Simulation summary

With r2SCAN+rVV10, we obtain for Fe3 Mn1 Pd1 Pt1 [Pmm2] (remark: doubtful: it includes the strain energy of another functional's geometry) a formation energy of -0.1 eV per atom. Calculations on the (101) surface of Hg2SiTe4 [I-42m] (16.7 Å film) with PBEsol yield a surface energy of 0.2 J/m². With HSEsol, we obtain for Au1 Cu1 Mg4 Rh2 [R-3m] a density of states within about 0.4 eV of the Fermi level of 0.314 states/eV per atom. With CAM-B3LYP, we obtain for M-type LuTaO4 [C2/c] a calculated widest gap near the Fermi level of 8.954 eV and a calculated gap between filled and empty levels of 8.954 eV. With r2SCAN, we obtain for the (100) surface of Tl2MnSnTe4 [I-42m] (8.4 Å film) (remark: not the ground state) an electron affinity of 4.4 eV. With HSEsol, we obtain for the (001) surface of SrIrSi [P213] (6.4 Å film) (remark: doubtful: it includes the strain energy of another functional's geometry) a surface energy of 1.2 J/m². With MS-PBEl, we obtain for a neutral S vacancy (site 5 of 5) in Mo3 Re1 S5 Se3 [Cm] (24-atom supercell, elemental reference states) (remark: doubtful: it includes the strain energy of another functional's geometry) a formation energy of 2.7 eV. With PET-OMat-S (machine-learned potential), we obtain for the (10-10) surface of MoVC2 [P-3m1] (7.4 Å film) a surface energy of 2.0 J/m². Calculations on a (001)-oriented monoclinic NaSbS2 surface (14.2-Å-thick slab) with HSEsol yield an electron affinity of 3.8 eV. Calculations on a two-dimensional (2D) nanosheet of Ge1 In1 Te3 [P-31m] (2 monolayers) with HSE06+D3(BJ) (remark: doubtful) yield a hole mass (harmonic mean over directions) of 0.256 m_e. Calculations on a (010)-oriented Al2 In1 N5 Sc2 surface [Imm2] (6.6-Å-thick slab) with PBEsol yield an ionization energy of 4.2 eV. Calculations on I-site Te in I1 O1 Rb3 [Pm-3m] (1 out of 7) with PBEsol yield a substitution energy of 1.0 eV.